Simulation summary

We ran DFT-r2SCAN on Zr2Ru6C (Fm-3m) and found that its average Zr Bader charge is 1.67 e, its average Ru Bader charge is -0.41 e and its average C Bader charge is -0.91 e.
We ran DFT-r2SCAN on Fe3Co (Cmmm) and found that its average Fe Bader charge is 0.04 e and its average Co Bader charge is -0.13 e.
When Fe5Rh3 (Cmmm) is calculated with DFT-r2SCAN, the average Fe Bader charge is 0.45 e and the average Rh Bader charge is -0.75 e.
We ran r²SCAN+rVV10 on KBiCl4 (C2/c) and found that its average K Bader charge is 0.87 e, its average Bi Bader charge is 1.74 e and its average Cl Bader charge is -0.65 e.